DFT results

Compound  Symmetry  System  Theory  Remark  Result
tetragonal RuAsO₄  I4₁md, no. 109  -  PBEsol+DMFT  -  largest local d moment surviving at long times in the paramagnet 0.869 μ_B; largest unscreened (instantaneous) d-shell local moment 1.438 μ_B
orthorhombic Zn₂InPN₄  Pmn2₁, no. 31  -  r2SCAN  doubtful  hole effective mass (harmonic mean over directions) 0.981 m₀
trigonal TiMn₂O₆  P3̄1m, no. 162  -  PBEsol  not the ground state  B0 242 GPa
θ-Al₂Cu  -  aluminum-site sodium, 6.25% Na doping  r2SCAN  -  density of electronic states g(E) within roughly 0.4 eV on either side of the Fermi level 0.329 states/eV per atom
trigonal BaYCu₂Ge₂  P3̄m1, no. 164  barium-site lanthanum, site fraction 1/4  r2SCAN  -  density of electronic states g(E) within roughly 0.4 eV on either side of the Fermi level 0.457 states/eV per atom
monoclinic ordered WS₁.₅Te₀.₅  P2/m, no. 10  2D sheet, layer count 1  rev-vdW-DF2  -  average electron effective mass 0.46 m₀
WSSe  Pnnm  sheet, 1 layer  mTASK  -  average electron effective mass 0.29 m₀
ScPt3Ga3  R-3  (10-11) surface, 11.0 Å film  optPBE-vdW  -  workfunction 4.59 eV
rhombohedral Sb₃AsAg₄Se₈  R3̄m, no. 166  -  r2SCAN  -  E_form -0.17 eV/atom
hexagonal Zr₆ZnSb₂  P6̄2m, no. 189  (101̄0) face, film thickness 6.6 Å  LDA  -  workfunction 3.99 eV
ZnMnAsO  P4mm  neutral As interstitial, 32-atom cell  EV93  -  spin polarisation in the vicinity of the Fermi level 14.94 %; total magnetization of the cell 0.896 μ_B; largest local spin magnetic moment μ_spin 4.204 μ_B
orthorhombic TiBr₂Cl  Ama2, no. 40  -  r2SCAN+D3(BJ)  -  net magnetic moment μ 0.04 Bohr magnetons per atom
trigonal CsPbBiCl₆  P312, no. 149  -  PET-OMat-S (machine-learned potential)  -  C44 4.88 GPa; Poisson's ratio (Hill) 0.329; longitudinal acoustic velocity (polycrystalline average) 2.192 km/s; aggregate shear-wave velocity VS 1.107 km/s; Debye temperature (elastic) 107.4 K
monoclinic Sc₂Co₃Cu₃Au  Cm, no. 8  -  BEEF-vdW  doubtful: it includes the strain energy of another functional's geometry  E_mix (ref. Sc₂Co₃Cu₄ and Sc₂Co₃Au₄, both Fmmm) -14.65 meV per atom
monoclinic PtCu₂Al  C2/m, no. 12  -  r2SCAN+D3(BJ)-ATM  -  E_form -0.44 eV/atom
trigonal Pt₂Bi₃Te  P3̄, no. 147  platinum-site palladium (next to 6 Bi), site fraction 1/12  rev-vdW-DF2  doubtful  density of electronic states g(E) within roughly 0.4 eV on either side of the Fermi level 0.455 states/eV per atom